Calculated properties

| Crystal | Space group | Theory | Volume per atom [A^3/atom] |
|---|---|---|---|
| Mg2CoZn3 | R-3m | PET-OMat-S (machine-learned potential) | 15 |
| Li$_2$SiSe$_3$ | Imm2 | SG4 | 22 |
| In$_4$As$_2$PSb | I$\bar{4}$ | PET-MAD-S 1.6 (machine-learned potential) | 29 |
| V$_2$Ir$_3$Ga | P4/mmm | HSE06 | 14 |